First-principles data

Within r2SCAN+rVV10, trigonal LiTl₅Sr₉O₁₂ (P31m, trigonal) is found to have an energy of formation of -2.31 eV per atom. Within HSE06, monoclinic Ag₂Cd₂P₃S₉ (C2, monoclinic) is found to have an energy of formation of -0.42 eV per atom. tetragonal Ni₄CdGa₃Bi (P4/nmm, tetragonal) was studied in PBEsol, where its energy of formation equals -0.26 eV per atom. orthorhombic LaNb₂O₆ (Pmma, orthorhombic) was studied in r2SCAN, where its energy of formation equals -3.19 eV per atom.